Simulation summary

| crystal | symmetry | theory | average Bader charge of Sr [e] | average Bader charge of Ni [e] | average Bader charge of Ga [e] |
|---|---|---|---|---|---|
| Sr3Ni2Ga3 | Cmcm | r²SCAN | 1.28 | -0.87 | -0.69 |